Simulation summary

hexagonal Hf4NiGaN2 in P-6m2, #187, constrained to the Hf4ZnGaN2 lattice | rSCAN | electronic density of states near the Fermi level (within about 0.2 eV): 0.578 states/eV per atom